formula  symmetry  system  method  remark  result
MoBiN3  Ama2, #40  +2% [100] uniaxial strain  SevenNet-l3i5 (machine-learned potential)  -  strain energy 2.741 meV atom⁻¹; uniaxial stress (tension positive) 2.731 GPa
PbLa2CaO6  R-3, #148  -  RPA@r2SCAN  -  enthalpy of formation -2.7 eV atom⁻¹
TlAgCdS2  P2/c  on the lattice of KAgCdS2  PBEsol  -  directionally averaged hole effective mass (harmonic mean) 0.864 m0
In4Al4Cr3  Cm, #8  -  PBEsol  not the ground state  net magnetization 0.6 μB per atom
Bi2Lu2Cs2S  I4/mmm, #139  +2.4% [100] uniaxial strain  r2SCAN  -  cell length c 19.77 angstrom; mass per unit volume 6.550 g/cm^3; average nearest-neighbor distance 3.071 angstrom; distance from sulfur to the closest atom in its first coordination shell 2.576 angstrom; longest S–X distance (X = first-shell neighbor) 2.652 angstrom; mean ε_trans -0.411 %
ScNiCr2O6  R3  -  r2SCAN  not the ground state  mass per unit volume 5.030 g/cm^3; average nearest-neighbor distance 1.953 angstrom; unit-cell edge length a 5.060 angstrom; cell length c 13.56 angstrom; average Ni-site bond length (6 nearest neighbors) 2.033 angstrom
PdMg2  Fm-3m, #225  -  rVV10  -  mean atomic volume 21 A^3/atom
Ru8V  I4/mmm, #139  -  r2SCAN  -  calculated bandgap energy 0.0 eV